Computed values

harmonic transition-state theory on rev-vdW-DF2 gives the reaction Ru(chd)(CO)3* + O* → Ru(chd)(CO)2* + CO2* on Ru(0001) (chd: 1,3-cyclohexadiene) (remark: this method missed its lab check on barriers; only an estimate, as no saddle converged) a common logarithm of the rate constant of the forward reaction in s⁻¹ per site, at 200 °C and unit coverages of -1.7, a common logarithm of the rate constant of the forward reaction in s⁻¹ per site, at 300 °C and unit coverages of 1.2, a common logarithm of the rate constant of the forward reaction in s⁻¹ per site, at 400 °C and unit coverages of 3.3 and a lg(k_rev/s⁻¹) at 300 °C, site-normalised, unit coverages of 8.1.
LAK on r²SCAN geometries gives the 24 Ga atoms in amorphous InGaZnO₄ generated with a cooling rate of 270 K/ps (defect-free, quenched sample 2) (remark: such values missed their lab check; a learned potential made the glass) a ⁷¹Ga C_Q magnitude averaged over all sites of 16.3 MHz, a mean absolute value of C_Q (eQV_zz/h) for ⁷¹Ga in the 21 GaO4 units of 16.1 MHz and a mean absolute value of C_Q (eQV_zz/h) for ⁷¹Ga in the 3 GaO5 units of 17.4 MHz.
r²SCAN+rVV10 predicts that the reaction O-SiH2(NHtBu)* + H2O → O-SiH2(OH)* + tBuNH2 (co-reactant's ligand exchange; following O-H* + SiH2(NHtBu)2 → O-SiH2(NHtBu)* + tBuNH2; the grafted Si is bonded to one O of the surface) on a-SiO₂ with 4.1 OH/nm² (1.45 nm² cell) (remark: one patch of a glass that a learned potential made) has a transition-state interatomic distance of the Si–O bond made in the reaction of 2.87 Å, a transition-state interatomic distance of the H–O bond made in the reaction of 1.91 Å, a transition-state interatomic distance of the H–N bond made in the reaction of 1.33 Å, a transition-state interatomic distance of the O–H bond broken in the reaction, smaller of two values of 0.97 Å, a TS bond length of the longer of the two O–H bonds that are cleaved of 1.18 Å and a transition-state interatomic distance of the Si–N bond broken in the reaction of 1.79 Å.
rev-vdW-DF2 gives SiMe3(OEt) adsorbed on TiN(111), with a full layer of NH in the places of the next N (coverage 1.08 per nm², intact) (remark: not checked against measurements; an idealized termination) a binding energy to the surface (negative if bound) of -0.53 eV.
transition-state theory on r²SCAN+rVV10 gives TiCl4 adsorbed on a full inhibitor layer of butanethiol (bound by BuSH + OH* → C4H9S* + H2O; 2.7 per nm²) on amorphous TiO2 with 4.1 OH per nm² (1.46 nm² cell, gas at 10 Pa) (remark: not checked against measurements; one patch of a glass that a learned potential made; with estimated vibrations) a log10 of the fractional coverage of physisorbed or chemisorbed intact molecules in equilibrium with the gas at 250 °C, not counting reactions of 0.0.
RPBE//rev-vdW-DF2 predicts that the reaction Mo((CH3)3CN)(N(CH3)2)* → Mo((CH3)3CN)* + N(CH3)2* on Mo/N-terminated β-Mo2N(001) (remark: the program warned about an electronic state) has a transition-state energy relative to the adsorbed reactant of 1.39 eV.
PBEsol predicts that the step running along the [001] direction on the (110) facet of Ta in Im-3m (unreconstructed, one layer high) (remark: the same calculation in r2SCAN+rVV10 missed its lab check) has an isolated-step energy per unit length (extrapolated from terrace widths of 4.6 to 13.9 Å) of 144.9 meV/Å.
RPBE//rev-vdW-DF2 predicts that MoCp adsorbed on Mo(321) (remark: the same calculation in rev-vdW-DF2 missed its lab check) has a formation energy relative to Mo(s), CH₄(g) and H₂(g) of 5.81 eV.
r²SCAN+rVV10 gives the reaction [CH3S]* + HfCp(NMe2)3 → NMe2* + [CH3S]Hf(C5H5)(NMe2)2 (HfCp(NMe2)3 = (cyclopentadienyl)tris(dimethylamido)hafnium) at a full inhibitor layer of methanethiol (bound by MeSH + OH* → CH3S* + H2O; 3.3 per nm²) on a-HfO₂ (6.7 OH/nm²) (1.19 nm² cell) (remark: not checked against measurements; one patch of a glass that a learned potential made) a final-state energy with products adsorbed, relative to reactants at infinite separation of -0.91 eV and an overall energy change of reaction from isolated reactants to isolated products of -0.11 eV.
rev-vdW-DF2 with HSE06 band edges gives F on P's site in In4AsP3 in P-43m (an ordered alloy, with the pure elements as reservoirs) (remark: not checked against measurements) a formation energy with the Fermi level at midgap of -2.04 eV and a most stable charge state with the Fermi level at midgap of 0.00 e.
r²SCAN+rVV10 predicts that the reaction Si-H + HF → Si-F + H2 of one molecule with one Si-H bond in a-SiCN:H with 39 at.% H (modeled as Si₃₆N₂₂C₂₈H₅₄) (lowest found in a search over such bonds) (remark: this method missed its lab check on reaction energies; the glass is a bond-switching model) has a net reaction energy (zero at infinitely separated molecule and glass, byproduct evolved as free gas, exothermic negative) of -1.65 eV.
r²SCAN + T-matrix and Boltzmann transport gives tantalum replacing indium in zinc-blende InAs (charge +2, no free-carrier scattering) (remark: this method missed its lab check on dopants that give free carriers; the defect's scattering is probably a little low; the change in the bonds probably reaches beyond the atoms calculated; the host's gap nearly or wholly closes in this functional) a lattice thermal conductivity κ_L (300 K, 1e17 defects/cm³) of 24.1 W m⁻¹ K⁻¹, a lattice component of the thermal conductivity at room temperature with 1 × 10¹⁸ defects per cm³ of 23.9 W m⁻¹ K⁻¹, a κ_L at room temperature with 1 × 10¹⁹ defects/cm³ of 21.8 W m⁻¹ K⁻¹, a lattice thermal conductivity at room temperature for a defect concentration of 1 × 10²⁰ cm⁻³ of 13.6 W m⁻¹ K⁻¹ and a lattice thermal conductivity κ_L (300 K, 1e21 defects/cm³) of 5.75 W m⁻¹ K⁻¹.
RPBE predicts that substitutional Cu on the Al site at the Σ3 (111)[1-10] symmetric tilt grain boundary of CsCl-type RuAl (one solute atom per 0.62 nm²) (remark: not checked against measurements) has a minimum segregation energy over all sites, relative to a substitutional site in bulk RuAl (negative if bound) of -0.60 eV.
PBEsol on r²SCAN geometries predicts that Zr vacancy in amorphous ZrB₂ (mean over sites) (remark: not checked against measurements; a learned potential made the glass; sites were chosen for an easy hop of the host's atom) has a vacancy migration barrier via a neighboring Zr atom of 1.40 eV.
ωB97M-V//ωB97X-D3(BJ) predicts that the gas-phase dissociative ionization e⁻ + InMeI2 → InI2 + CH3⁺ + 2 e⁻ (remark: not checked against measurements) has a thermochemical threshold at 0 K of 12.28 eV.
r²SCAN gives an undercoordinated Si atom with three O neighbours near the interface in model 2 of SiO₂ on Si(001) (2.6 Å into the amorphous SiO2 from interface 1, total charge 0, reaction: Si-H + H2O → Si-OH + H2) (remark: one path at one site in one model; the products have a lower arrangement; only H's modes are counted; not checked against measurements) a ZPE(TS) − ZPE(initial state), H isotope of -0.140 eV, a zero-point energy correction to the forward activation energy, with deuterium of -0.099 eV, a ZPE correction to the reverse activation energy (H) of 0.065 eV, a ΔZPE of the reverse barrier with deuterium of 0.046 eV, a ZPE correction to ΔE_rxn with ordinary hydrogen (protium) of -0.205 eV and a difference in zero-point energy between products and reactants, with deuterium of -0.145 eV.
HSE06-D3(BJ)//r²SCAN+rVV10 with a ωB97M-V cluster correction predicts that the etch step (*Ge)SiCl3 + Cl(g) → *Ge• + SiCl4(g) (Cl• breaking the last Si-Ge back bond, from the Si side; once the site has reacted with 2 Cl2; Ge in place of three of the site's Si neighbours) on Si(100)-(2×1), with one Cl on each dimer atom (1.18 nm² cell) (remark: not checked against measurements; includes the strain of a crowded layer; other bonds change too; without the halogen atom's spin-orbit coupling) has a ΔE_r from isolated reactants to desorbed products of -4.23 eV and an energy change from the separated reactants to the products as adsorbed, desorption not included of -4.62 eV.
CCSD(T)//ωB97X-D3(BJ) predicts that the gas-phase dissociation [AlMe2Cl]2 → AlMe2Cl + AlMe2Cl (remark: not checked against measurements) has a bond strength (BDE, 0 K) of 1.31 eV.
ωB97X-D3(BJ) gives the transition state of the gas-phase protolysis MoO2I2 + HCl → MoO2ClI + HI (singlet path) a breaking molybdenum–iodine bond distance of 2.86 Å, a Mayer bond order of the breaking Mo–I bond of 0.62, a breaking hydrogen–chlorine bond distance of 1.71 Å, a Mayer bond order of the breaking H–Cl bond of 0.30, a length of the developing molybdenum–chlorine bond of 2.48 Å and a BO_Mayer(Mo–Cl) of the forming bond of 0.67.
RPBE//r²SCAN+rVV10 predicts that the reaction N (adatom) + Sb (top layer) → N (top layer) + Sb (adatom) (an adatom's exchange into the top layer) on GaSb(110) clean surface (1.58 nm² cell) (remark: not checked against measurements; other bonds change too) has a ΔE_rxn of 0.18 eV.
r²SCAN-D4//ωB97X-D3(BJ) gives the gas-phase dissociation SnCl4(NCMe) → SnCl4 + MeCN (NCMe: acetonitrile) (remark: not checked against measurements) a bond strength (BDE, 0 K) of 0.31 eV.
r²SCAN-D4//ωB97X-D3(BJ) gives the gas-phase ion-pair formation e⁻ + SiH2Cl2 → SiH2Cl⁺ + Cl⁻ + e⁻ (remark: not checked against measurements) a thermochemical threshold at 0 K of 9.08 eV.
HSE06 (partly with r²SCAN force constants) + T-matrix and Boltzmann transport predicts that the Ga vacancy in alpha-Ga₂O₃ in R-3c (charge -3, no free-carrier scattering, 1e20 defects/cm³, averaged over directions) (remark: the same calculation in r2SCAN missed its lab check on dopants that give free carriers; the defect's scattering is probably a little low; the change in the bonds probably reaches beyond the atoms calculated; a lower structure may have been missed; this charge state may not be the stable one) has a lattice thermal conductivity at room temperature with a boundary scattering length of 20 nm of 4.84 W m⁻¹ K⁻¹, a lattice thermal conductivity at room temperature with a boundary scattering length of 100 nm of 6.94 W m⁻¹ K⁻¹ and a lattice thermal conductivity at room temperature with a boundary scattering length of 1000 nm of 9.86 W m⁻¹ K⁻¹.
RPBE//rev-vdW-DF2 gives dissociation of adsorbed TiF₂ into TiF* and F* on Si-terminated C54 TiSi₂(111) (remark: this method puts whole depositions too far uphill) a reaction energy relative to isolated adsorbed species, without coadsorbate interactions of -0.03 eV.
ωB97X-D3(BJ) predicts that gaseous AlH3(OH2)⁻ (doublet, in loosely held pieces, anion of: aquatrihydridoaluminium) (remark: the ion is at best metastable) has a shortest aluminum–hydrogen distance of 1.630 Å and an Al–O separation of 3.514 Å.
PBEsol gives Zn and Ti co-doped wurtzite GaN (16.7% and 16.7% of cation sites, respectively) ((0001) film at +2% biaxial strain, one quasi-random Ga32Zn8Ti8N48 cell) (remark: not checked against measurements) a c-axis longitudinal acoustic velocity with piezoelectric stiffening of 7.07 km/s.
r²SCAN predicts that the fluorine interstitial in diamond-cubic Ge (at the measured lattice, charge +1, C2 symmetry, atom: the defect's F, with 2 Ge as neighbours) has a largest eigenvalue of the on-site force-constant matrix (all other atoms held fixed) of 17.0 eV/Å², a self-force constant along the middle principal axis with the rest of the lattice frozen of 2.49 eV/Å² and a self-force constant along the softest principal axis with the rest of the lattice frozen of 0.46 eV/Å².
harmonic transition-state theory on RPBE//rev-vdW-DF2 predicts that the reaction MoO2Br2* + Si* → MoO2Br* + SiBr* on Si-terminated hexagonal MoSi2(10-11) has a common logarithm of the rate constant of the forward reaction in s⁻¹ per site, at 200 °C and unit coverages of 3.0, a common logarithm of the rate constant of the forward reaction in s⁻¹ per site, at 300 °C and unit coverages of 4.6, a common logarithm of the rate constant of the forward reaction in s⁻¹ per site, at 400 °C and unit coverages of 5.8 and a lg(k_rev/s⁻¹) at 300 °C, site-normalised, unit coverages of 0.5.
rev-vdW-DF2 gives Al(N(CH3)2)2 adsorbed on Al-terminated θ-CuAl2(001) precovered with 13.7 O per nm² (1.46 nm² cell) (remark: the surface itself rearranges; the layer rearranges into a higher form than its reference, and a lower one may exist; the layer has a lower arrangement that the search missed; may include a further rebuilding of the surface) a shortest Al(adsorbate)–Al(surface) bond length of 2.80 Å, a minimum adsorbate–surface N–Al distance of 1.98 Å, a d_max(Al-N) within the adsorbate of 1.99 Å and a d_max(C-N) within the adsorbate of 1.49 Å.
rev-vdW-DF2//r²SCAN+rVV10 gives the reaction [C4H10O3P]H* + HfCp2Me2 → [C4H10O3P]Hf(C5H5)2Me* + CH4 (HfCp2Me2 = bis(cyclopentadienyl)dimethylhafnium) at a full inhibitor layer of butylphosphonic acid (bound by BuPO3H2 → PC4H10O3* + ½ H2; 5.4 per nm²) on bare (110) face of tungsten (1.48 nm² cell) (remark: not checked against measurements; from a constrained structure, not a true saddle) a TS energy relative to separated reactants of 4.71 eV and a barrier height measured from the adsorbed state of 5.24 eV.
r²SCAN+rVV10 predicts that a slab model of the orthorhombic Pca21 Hf₀.₅Zr₀.₅O₂ (110) surface (free-standing, 8 cation layers) (polar axis c, Hf and Zr in alternate planes, bare) (remark: not checked against measurements) has a d_1,2 (cation layers numbered from the surface, mean of both surfaces) of 1.296 Å, a d_2,3 (cation layers numbered from the surface, mean of both surfaces) of 2.226 Å, a d_3,4 (cation layers numbered from the surface, mean of both surfaces) of 1.483 Å and a d_4,5 (cation layers numbered from the surface, mean of both surfaces) of 2.130 Å.
LC-ωPBE-D3(BJ)/SMD//B3LYP-D4 predicts that the wet chemical oxidation of the Si-Ge bond in SiGe (cluster model SiH(SiH₃)₂-GeH₃) by HO₂⁻ in water (3 further explicit waters, etchant at 1 mol/L, multistep oxidation) (remark: this method missed its lab check; the change with temperature is unreliable; ωB97M-V's barriers for Ge and SiGe are far above those from measured etch rates) has a log10 of the pseudo-first-order Eyring rate constant per bond in s⁻¹ at 80 °C and 1 mol/L etchant of 0.6.